{"compound": "rhombohedral InGaZnO₄ (R3m) with Sc substituting for 25% of the Ga (3.1×10²¹ dopants per cm³)", "system": "Ga and Zn on separate crystal planes, periodically arranged neutral dopants, cell fixed to the undoped r2SCAN one, spin-orbit interaction omitted", "method": "TASK on r2SCAN geometries", "remark": "not checked against measurements", "number of free carriers per dopant in the host's bands": 0.00}
{"compound": "the gas-phase dissociative electron attachment e⁻ + Ga(NHMe) → Ga + NHMe⁻", "method": "r2SCAN-D4//ωB97X-D3(BJ)", "remark": "not checked against measurements", "thermochemical threshold energy at 0 K [eV]": 2.96}
{"compound": "the gas-phase ion-pair formation e⁻ + HfF2(NH3) → HfF(NH3)⁺ + F⁻ + e⁻", "method": "r2SCAN-D4//ωB97X-D3(BJ)", "remark": "not checked against measurements; the spin-orbit correction may lower a closed shell slightly too much", "thermochemical threshold energy at 0 K [eV]": 9.35}
{"compound": "first transition state for cleavage of the Si–O bond in the SiO₂ cluster model Si(OH)₂F-OSi(OH)₃ by OH⁻ in aqueous solution", "system": "3 further explicit waters, etchant at 1 mol/L, associative path; at this point: Si-O forms and H transfer", "method": "B3LYP-D4/C-PCM", "Si-O distance (bond to the leaving group) [Å]": 1.661, "magnitude of the imaginary frequency [cm-1]": 607, "Si-O distance (forming bond) [Å]": 1.952, "angle between the forming bond and the bond to the leaving group [degrees]": 88}
{"compound": "isolated system of one neutral carbon atom and one neutral scandium atom", "system": "lowest state found, classical two-body scattering using the repulsive portion of V(R), COM collision energy", "method": "scalar-relativistic MP2", "remark": "not checked against measurements", "momentum-transfer cross section (at 100 eV) [Å²]": 1.92, "momentum-transfer cross section (at 300 eV) [Å²]": 1.11, "momentum-transfer cross section (at 1000 eV) [Å²]": 0.469, "momentum-transfer cross section (at 3000 eV) [Å²]": 0.184}
{"compound": "cubic yttrium oxide", "space_group": "No. 206", "system": "carbon at the oxygen position (C_O)", "method": "G₀W₀@r2SCAN + r2SCAN relaxation energies", "remark": "the host's gap may be too narrow; not converged with the cell's size; not checked against measurements", "transition level above valence band (-1/-2) [eV]": 4.50}
{"compound": "reaction Mo((CH3)3CN)2(N(CH3)2)2* → Mo((CH3)3CN)2(CH3NCH2)(N(CH3)2)* + H* on Si-terminated Mo3Si(110)", "method": "optB88-vdW//rev-vdW-DF2", "remark": "the same calculation in rev-vdW-DF2 missed its lab check", "activation barrier from the adsorbed reactant [eV]": 0.86, "energy of the transition state relative to the gas-phase reactant [eV]": -2.32}
{"compound": "Si₀.₅Ge₀.₅(100)-(2×1):H (one H bonded to each dimer atom)", "system": "band of the bend of GeH bonded to two Ge and Si (2 modes per cell) at the reacting site before the step Si-H* + Hf(NMe2)4 → Si-Hf(NMe2)3* + HNMe2, supercell cross-section 1.2 nm²", "method": "DFT (PBEsol)", "remark": "not checked against measurements; one random arrangement of the alloy", "infrared intensity (per cell, field normal to the surface) [km/mol]": 0.2}
{"compound": "beta-silicon nitride", "system": "gold at the silicon position (Au_Si), defect charge -3, Au in a relaxed off-site position, scattering by free carriers excluded, 1e20 defects per cm³, mean over crystal directions", "method": "HSE06 (partly with r2SCAN force constants) + T-matrix and Boltzmann transport", "remark": "the same calculation in r2SCAN missed its lab check on dopants that give free carriers; the defect's scattering is probably a little low; this method makes the pure crystal's conductivity far too high", "lattice thermal conductivity at 200 K [W/(m K)]": 50.3, "lattice thermal conductivity at 400 K [W/(m K)]": 38.8, "lattice thermal conductivity at 600 K [W/(m K)]": 31.8}
{"compound": "orthorhombic BaRh₃Pb₆", "space_group": "No. 63", "system": "lattice parameters ordered b > a > c", "method": "DFT (r2SCAN)", "lattice constant a [Å]": 8.294, "lattice constant b [Å]": 27.285, "lattice constant c [Å]": 4.560}
{"compound": "cubic Mo₃Al", "space_group": "No. 223", "system": "H at a vacancy trap on the Al sublattice, H coordination: 3 Mo, incl. E_f(V_Al) vs. elemental Al, H source: H₂ gas", "method": "DFT (r2SCAN)", "remark": "not checked against measurements", "solution energy (without zero-point energy) [eV]": 3.35, "solution energy (with zero-point energy) [eV]": 3.39}
{"compound": "hexagonal tantalum nitride", "space_group": "No. 189", "system": "F at a vacancy trap on the N sublattice, F coordinated by 5 Ta", "method": "DFT (r2SCAN)", "remark": "not checked against measurements", "binding energy of interstitial F to the vacancy (positive if they attract, without zero-point energy) [eV]": 0.18, "binding energy of interstitial F to the vacancy (positive if they attract, with zero-point energy) [eV]": 0.23}
{"compound": "gaseous CH3CF", "method": "ωB97M-V//ωB97X-D3(BJ)", "remark": "not checked against measurements", "adiabatic ionization energy [eV]": 8.97}
{"compound": "Mo(C₆H₆)₂ on clean W(110)", "system": "molecular adsorption, coverage 0.88 nm⁻²", "method": "r2SCAN+rVV10", "remark": "partly dissociated, with a bond stretched by over 18%", "shortest bond from adsorbate Mo to surface W [Å]": 2.72, "shortest bond from adsorbate C to surface W [Å]": 2.19, "shortest bond from adsorbate H to surface W [Å]": 1.87, "largest change in Mo-C bond length on adsorption [Å]": 1.400, "largest change in C-H bond length on adsorption [Å]": 0.193, "largest change in C-C bond length on adsorption [Å]": 0.079}
{"compound": "otherwise H-passivated 4H-SiC(0001) surface with bilayer-high steps", "system": "reaction Al(CH3)3(g) → Al(CH3)2* + CH3* (dissociative adsorption; Al(CH3)2 goes to the C atom and CH3 to the Si atom) at an atom of a step's edge and the lower terrace's nearest (bare C and bare Si), periodic surface cell, 2.62 nm²", "method": "HSE06-D3(BJ)//r2SCAN+rVV10", "remark": "not checked against measurements", "adsorption energy before reaction (negative if bound) [eV]": -0.57, "reaction energy (from the separated reactants to the product) [eV]": -4.16}
{"compound": "TiBr₄ on clean Mo(110)", "system": "molecular adsorption, coverage 0.89 nm⁻²", "method": "rev-vdW-DF2", "remark": "the same calculation in r2SCAN+rVV10 missed its lab check; partly dissociated, with a bond stretched by over 18%; at best metastable, as a reacted form is lower in r2SCAN+rVV10", "adsorption energy (negative if bound) [eV]": -4.37}
{"compound": "reaction Rh(EtCp)(cod)(g) + 15 O2(g) → Rh(s) + 15 CO2(g) + 21/2 H2(g)", "system": "cod: 1,5-cyclooctadiene", "method": "r2SCAN+rVV10//rev-vdW-DF2", "remark": "this method missed its lab check, putting depositions too far uphill", "electronic reaction energy [eV]": -56.51, "reaction free energy with each gas at 1 bar (200 °C) [eV]": -63.40, "reaction free energy with each gas at 1 bar (300 °C) [eV]": -64.52, "reaction free energy with each gas at 1 bar (400 °C) [eV]": -65.67}
{"compound": "scandium-doped wurtzite AlN (8.33% of cation sites)", "system": "single-domain, fully relaxed Al₄₄Sc₄N₄₈ supercell, one special quasi-random structure", "method": "DFT-LDA", "elastic constant C11 [GPa]": 368, "elastic constant C12 [GPa]": 148, "elastic constant C13 [GPa]": 124, "elastic constant C33 [GPa]": 315, "elastic constant C44 [GPa]": 110}
{"compound": "unsupported 4-cation-layer (001) slab cleaved from ferroelectric o-Hf₀.₅Zr₀.₅O₂ (Pca21)", "system": "1 × (F⁻ adsorbate on the positive side, substitutional F at an O site on the negative side) per 26 Å² cell, Hf and Zr occupying alternate planes, polar along c", "method": "one-shot HSE06 on r2SCAN+rVV10 orbitals and geometries", "remark": "not checked against measurements", "surface energy (mean of both faces, relative to the crystal and free HF and H2O at 0 K) [J/m2]": 0.98, "energy relative to the bulk monoclinic (P21/c) phase and free HF and H2O at 0 K [meV per cation]": 472.7, "energy of the crystal that it was cut from relative to the bulk monoclinic (P21/c) phase [meV per cation]": 66.7}
{"compound": "amorphous WO₃, OH coverage 4.1 nm⁻² (native WOx model)", "system": "reaction O-H* + Ru(acac)3 → O-Ru(acac)2* + Hacac (Ru(acac)3 = tris(acetylacetonato)ruthenium), in-plane cell area 1.46 nm², pressure of the gas 10 Pa", "method": "transition-state theory on rev-vdW-DF2//r2SCAN+rVV10", "remark": "this method missed its lab check on sticking probabilities; a higher saddle may lie on the way; an unconfirmed saddle; one patch of a glass that a learned potential made", "Arrhenius activation energy of the reaction from the adsorbed state (250 °C) [eV]": 0.90, "log10 of the rate constant of the reaction from the adsorbed state in s⁻¹ (250 °C)": 3.5, "log10 of the reaction probability per collision (250 °C)": -4.5}
{"compound": "amorphous SiO2 with 4.1 OH per nm²", "system": "band of the Si-O stretch of OH bonded to Si (mixed with the motion of the slab's own bonds; the lower in wavenumber of 2 such; one mode per cell) at the reacting site after the step O-H* + SiMe3(NMe2) → O-SiMe2(NMe2)* + CH4, 1.5 nm² cell", "method": "DFT (PBEsol)", "remark": "not checked against measurements; one small patch, and a learned potential made the glass; the product may have lower forms; rough, from few k-points", "infrared intensity (per cell, summed over both in-plane directions) [km/mol]": 160}
{"compound": "a-SiCN:H with 21 at.% H (modeled as Si₄₆N₃₂C₂₆H₂₈)", "system": "one N2 molecule", "method": "transition-state theory on PBE0-D3(BJ) on r2SCAN+rVV10 geometries", "remark": "not checked against measurements; the glass is a bond-switching model; for the intact gas, which may also react with the glass; may be too low, as a cell with no path isn't counted; uncertain by an order of magnitude or more; a real film may be far more permeable; in some cells the gas only turns or shifts at the saddle, or the gas is partly an ion, which semilocal DFT favours, or the top is approximate, as no saddle converged", "log10 of the permeability in mol/(m s Pa) (dilute gas, 25 °C, median over 4 cells)": -48.4, "log10 of the permeability in mol/(m s Pa) (dilute gas, 200 °C, median over 4 cells)": -36.2, "log10 of the permeability in mol/(m s Pa) (dilute gas, 400 °C, median over 4 cells)": -30.0}
{"compound": "polar orthorhombic (Pca21) Hf0.5Zr0.5O2 with Sb on 6.25% of the cation sites and compensating vacancies on 1.56% of the O sites", "system": "stress-free, one quasi-random Hf15Zr15Sb2O63 cell", "method": "r2SCAN+rVV10", "remark": "not checked against measurements", "Hill bulk modulus [GPa]": 202, "Hill shear modulus [GPa]": 105}
{"compound": "abstraction reaction Al(CH₃)₂Cl + OH → Al(CH₂)(CH₃)Cl + H₂O in the gas phase", "method": "CCSD(T)//ωB97X-D3(BJ)", "remark": "the same calculation in ωB97M-V missed its lab check on activation energies; the saddle lies below the separated products", "activation enthalpy at 298 K (from separated reactants, doublet path) [kJ/mol]": -106.6}
{"compound": "lone Na atom on a substrate-free pristine 1T-ZrS₂ single layer", "method": "RPBE on r2SCAN+rVV10 geometries", "remark": "not checked against measurements; may not be converged", "barrier to pass through the sheet from where it lands [eV]": 4.26}
{"compound": "Al(CH₃)₃Cl + ScCl₂ → Al(CH₃)₂Cl + Sc(CH₃)Cl₂ reaction with all species adsorbed on Al/Sc-terminated Al₃Sc(111)", "method": "harmonic transition-state theory on r2SCAN+rVV10//rev-vdW-DF2", "remark": "the same calculation in rev-vdW-DF2 missed its lab check on barriers; the saddle is only one stage's, and another may be higher; DFT didn't follow the whole path", "log10 of the backward rate constant in s⁻¹ (300 °C, per site at unit coverages)": 5.2}
{"compound": "HF pathway for Si–O cleavage of the SiO_xN_y model cluster Si(OSiH₃)₂(NH₂)-OSiH₃ in water", "system": "associative pathway, 3 additional explicit waters, etchant concentration 1 mol/L", "method": "r2SCAN-D4/SMD//B3LYP-D4", "remark": "this method missed its lab check; the change with temperature is unreliable; probably overstates the barrier, as another protonated group would leave first", "log10 of the Eyring rate per bond in s⁻¹ (80 °C, 1 mol/L of etchant)": 7.7}
{"compound": "bare TiN(100) surface", "system": "reaction [C4H9S]* + TiCl4 → Cl* + [C4H9S]TiCl3 at a full inhibitor layer of butanethiol (bound by BuSH → C4H9S* + ½ H2; 5.6 per nm²), less one molecule per cell,, in-plane cell area 1.78 nm², pressure of the gas 10 Pa", "method": "transition-state theory on r2SCAN+rVV10", "remark": "not checked against measurements; from a constrained structure, not a true saddle; the reference layer relaxed to a lower form; with estimated vibrations", "log10 of the reaction probability per collision (250 °C)": -10.2}
{"compound": "beta-gallium oxide", "space_group": "No. 12", "system": "interstitial phosphorus atom (Pᵢ), at the global minimum of its migration energy profile", "method": "hybrid DFT (HSE06)", "remark": "not checked against measurements", "relaxation volume (charge +3, Fermi level at the valence band top) [Å³]": 23.3, "relaxation volume (charge +3, Fermi level at the conduction band bottom) [Å³]": 45.5}
{"compound": "gaseous CrO2F", "system": "name: fluorodioxochromium", "method": "CCSD(T)//ωB97X-D3(BJ)", "remark": "not checked against measurements; spin-contaminated", "vertical electron affinity [eV]": 2.59, "adiabatic electron affinity [eV]": 3.13}
{"compound": "O vacancy plus added NH near the interface between amorphous HfO₂ and the amorphous In₂O₃ beneath it", "system": "d_int = 0.6 Å (in a-In₂O₃, from interface #1)", "method": "hybrid DFT (HSE06)", "remark": "one site in one model; a lower structure may be missing; the passivant doesn't stay bonded at the defect; includes a wider rearrangement of the stack; not checked against measurements", "binding energy (positive if bound) relative to a free NH radical (Fermi level at the VBM of amorphous In2O3) [eV]": 5.71, "binding energy (positive if bound) relative to a free NH radical (Fermi level at mid-gap of amorphous In2O3) [eV]": 3.67}
{"compound": "cubic lithium aluminide", "space_group": "No. 227", "system": "Li lattice sites left vacant at random, 12% of Li sites, equivalent to 6.2 per 100 total lattice sites", "method": "DFT (PBEsol)", "density of states at the Fermi level [states/(eV atom)]": 0.14}